Simulation summary

| Formula | Method | Remark | Segregation energy from its most stable site in bulk Mo (negative if bound) [eV] |
|---|---|---|---|
| P diffusion along the Σ9 (114)[1-10] symmetric tilt grain boundary in bcc Mo | PBEsol | the same calculation in r2SCAN missed its lab check | -1.97 |